DFT results

Calculations on SiC in P63mc (4H polytype, in tension along [2-1-10], other stresses relaxed) with r2SCAN yield a volume change (at 15% tensile strain) of 10.0 %, a volume change (at 17.5% tensile strain) of 11.5 %, a volume change (at 20% tensile strain) of 12.9 %, a volume change (at 22.5% tensile strain) of 14.2 %, a volume change (at 25% tensile strain) of 15.4 % and a volume change (at 27.5% tensile strain) of 16.2 %.
With B3LYP-D4/C-PCM with no outer waters, we obtain for [Hf(C2H3O2)(OH)4(H2O)]⁻ in aqueous solution (octahedral, singlet, ligand bound by 1 carboxyl O; ligand, in any protonation state: acetate) a bond length from Hf to the ligand's carboxyl O of 2.222 Å, a shortest bond length from Hf to hydroxide of 2.034 Å, a longest bond length from Hf to hydroxide of 2.066 Å and a bond length from Hf to water of 2.359 Å.
Calculations on the first transition state for Si-O bond cleavage by HF with H3O⁺ in the SiO2 cluster model Si(OH)3-OSiF3 in water (3 further explicit waters, etchant at 1 mol/L, its parts already together, associative path; at this point: Si-F forms and H transfer) with ωB97M-V/SMD//B3LYP-D4 yield a Si-O Wiberg bond order (bond to the leaving group) of 0.60, an intrinsic atomic orbital charge on the central Si of 1.94 e, an intrinsic atomic orbital charge on the leaving O of -1.02 e and a Si-F Wiberg bond order (forming bond) of 0.19.
With optB88-vdW//rev-vdW-DF2, we obtain for a C5H5 overlayer on Al-terminated Al3Ti(110) (1.87 nm² cell) (remark: not checked against measurements; lies above a mixture of thinner and denser layers in rev-vdW-DF2) a mean formation energy per adsorbate (4.8 per nm², against CH4(g) and H2(g)) of 5.68 eV.
With binary-encounter-Bethe (BEB) theory on Hartree-Fock orbitals with an ωB97M-V threshold, we obtain for gaseous YH(vinyl)2 (name: hydridodivinylyttrium) (remark: not checked against measurements; Hartree-Fock's electronic state may differ from DFT's) a total electron-impact ionization cross section at 10 eV of 0.241 Å², a total electron-impact ionization cross section at 12 eV of 1.55 Å², a total electron-impact ionization cross section at 15 eV of 3.67 Å², a total electron-impact ionization cross section at 20 eV of 6.91 Å², a total electron-impact ionization cross section at 30 eV of 11.2 Å² and a total electron-impact ionization cross section at 50 eV of 14.4 Å².
Calculations on gaseous In(SiH3)2 (name: bis(silyl)indium) with ωB97M-V//ωB97X-D3(BJ) (remark: not checked against measurements) yield a vertical ionization energy of 6.87 eV, an adiabatic ionization energy of 6.01 eV, a vertical electron affinity of 1.29 eV, an adiabatic electron affinity of 2.00 eV and an anion vertical detachment energy of 2.51 eV.
Calculations on the gas-phase reaction Zr(OMe)3(OEt) → Zr(OH)(OMe)3 + C2H4 with transition-state theory on ωB97M(2)//PBE0-D3(BJ) (remark: not checked against measurements) yield a log10 of the high-pressure rate constant in s⁻¹ (200 °C) of -16.9, a log10 of the high-pressure rate constant in s⁻¹ (300 °C) of -11.4 and a log10 of the high-pressure rate constant in s⁻¹ (400 °C) of -7.6.
With rev-vdW-DF2//r2SCAN+rVV10, we obtain for the reaction Hf* + F* + H2(g) → HfH* + HF(g) at a top Hf atom (originally bonded to 5 F and 1 O) on amorphous HfO2 with 6.7 F per nm² (1.19 nm² cell) (remark: not checked against measurements; one patch of a glass that a learned potential made; the surface is metastable, as it has a lower form) a reaction energy of the ligand's uptake of 2.00 eV.
Calculations on an In atom (neighbours O at 2.10, 2.11, 2.12, 2.15 and 2.22 Å; nearest metal In at 3.16 Å; 2.55 Å from the defect) at an O vacancy (charge +1; the missing O was bonded to 4 In; nearest metals In at 2.0 Å, In at 2.3 Å, In at 2.6 Å, In at 3.4 Å and In at 3.9 Å) in amorphous indium gallium oxide with an atomic In:Ga ratio of 3:1 with r2SCAN (remark: a learned potential made the glass; it may ionize in a larger cell; this form is never the stable one in HSE06) yield a net s spin on the atom (in its PAW sphere) of 0.008 electrons, a net p spin on the atom (in its PAW sphere) of 0.006 electrons and a net d spin on the atom (in its PAW sphere) of 0.005 electrons.
With r2SCAN+rVV10, we obtain for the reaction Zr(C2H5)* + F* + C2H6(g) → Zr(C2H5)2* + HF(g) at the added Zr atom (originally bonded to 6 F) on β-ZrF4(100) with one extra ZrF4 unit (1.54 nm² cell) (remark: not checked against measurements) a reaction energy of the ligand's uptake of 2.31 eV.
Calculations on Mo/Si-terminated A15 Mo3Si(100) with one adsorbed O atom per cell (95 Å² surface cell) with r2SCAN yield a mean Mo-O bond length between added atoms and the substrate of 2.12 Å and a mean Si-O bond length between added atoms and the substrate of 1.73 Å.
Calculations on vacancy-mediated Cu diffusion in IrO2 in P42/mnm (on Ir's site, paired with a vacancy of Ir) with PBEsol on r2SCAN geometries (remark: the same calculation in r2SCAN missed its lab check; a structure wasn't relaxed in its final electronic state) yield an activation energy of diffusion at a fixed vacancy concentration of 4.47 eV.
Calculations on an O vacancy with 2 N in place of 2 O beside it near the interface of amorphous Al2O3 on amorphous InGaZnO4 (1.5 Å into the amorphous InGaZnO4 from interface 1) with HSE06 (remark: one site in one model; the glass itself may hold the carrier; the defect moves or rebonds away from this site; this method missed its lab check) yield a transition level above valence band of amorphous InGaZnO4 (+4/+3) of 0.95 eV.
With RPBE//rev-vdW-DF2, we obtain for the elementary step CCHCH2CCCH2CH2CHO* + * → CCHCH2CCCH2CH2CO* + H* on Ru(0001) (remark: not checked against measurements) a reaction energy (each species adsorbed separately) of -0.59 eV.
Calculations on the band of the umbrella of SiH3 bonded to Si (one mode per cell) at the reacting site before the step SiH3* → SiH* + H2(g) (at two bonded surface atoms (Si-SiH3 and Si-H)) on Si(110) surface with all other sites capped by H (1.3 nm² cell) with r2SCAN+rVV10 (remark: not checked against measurements; this method's intensities are noisy on Si and Ge, and weak ones by twofold or more) yield an infrared intensity (per cell, field normal to the surface) of 98 km/mol.
Calculations on the EI fragmentation IrBr(CO)3 + e⁻ → [CO]⁺ + IrBr(CO)2 + 2e⁻ (gas phase) with CCSD(T)//ωB97X-D3(BJ) (remark: not checked against measurements) yield a thermochemical threshold energy at 0 K of 15.45 eV.
With r2SCAN-D4//ωB97X-D3(BJ), we obtain for the gas-phase EI fragmentation pathway MoF2(OH) + e⁻ → MoF(OH) + F⁺ + 2e⁻ (remark: not checked against measurements) a thermochemical threshold energy at 0 K of 23.06 eV.
Calculations on MoF6 adsorbed on a full inhibitor layer of butanethiol (bound by BuSH → C4H9* + S* + ½ H2; 2.7 per nm²) on pristine W(110) (1.48 nm² cell, gas at 10 Pa) with transition-state theory on rev-vdW-DF2//r2SCAN+rVV10 (remark: not checked against measurements; the inhibitors move aside, over an unknown barrier; with estimated vibrations) yield a log10 of the equilibrium fractional coverage by the intact molecule, ignoring reactions (400 °C) of -1.1.
Calculations on removal of one neutral hydrogen atom from RhH(PF3)2⁺ in vacuum to leave Rh(PF3)2⁺ with ωB97M-V//ωB97X-D3(BJ) (remark: not checked against measurements) yield a dissociation energy at 0 K of 2.37 eV.
With r2SCAN+rVV10, we obtain for anatase TiO2 with 1 Mg for Ti and 1 W for Ti in 8 formula units (lowest arrangement found, stress-free) (remark: this method missed its lab check; these methods wrongly put other TiO2 phases below rutile) an energy relative to the rutile phase of -16.8 meV per formula unit.
With RPBE//r2SCAN+rVV10, we obtain for the reaction HCl(g) → HCl(surface, split or whole) on initially clean monoclinic ZrO2(-111) with 5.3 HCl per nm² adsorbed (1.33 nm² cell) (remark: not checked against measurements; a rebuilt layer, which a real surface needn't reach) a mean reaction energy (from zero up to this coverage) of -0.86 eV and a mean reaction energy (from 3.0 per nm² up to this coverage) of -0.67 eV.
Calculations on an F atom (in C4F4; bonded to C; F-C 1.31 Å; one of 2 alike) of reacted hexafluorobutadiene (split into 2 × F (on Al) and C4F4 (on Al and Ni)) on bare, unpassivated (110) NiAl (coverage 1.08 per nm²) with RPBE ΔSCF on r2SCAN+rVV10 geometries (remark: its lab check passed, but had no case like this; other products may be lower) yield a core-level F 1s binding energy (from the Fermi level, calibrated to one measured line) of 687.40 eV.
With scalar-relativistic r2SCAN, we obtain for the K–Kr pair (neutral atoms, isolated) (lowest electronic state found, positive if the Kr end is positive) a dipole moment (1.2 Å apart) of 0.63 D, a dipole moment (1.3 Å apart) of 0.21 D, a dipole moment (1.4 Å apart) of -0.63 D, a dipole moment (1.5 Å apart) of -1.07 D, a dipole moment (1.6 Å apart) of -0.91 D and a dipole moment (1.8 Å apart) of -0.16 D.
Calculations on an O atom (bonded to 1 In and 2 Ga; 2.86 Å from the defect) at interstitial H (charge -1; as H on metal; nearest metals Zn at 1.6 Å, In at 2.3 Å, In at 2.6 Å, Ga at 3.4 Å and In at 3.6 Å) in a-InGaZnO (In:Ga:Zn = 2:2:1) with HSE06 on r2SCAN geometries (remark: such values missed their lab check; a learned potential made the glass; usually not the lowest form at this charge) yield a quadrupole coupling C_Q of ¹⁷O of 5.73 MHz.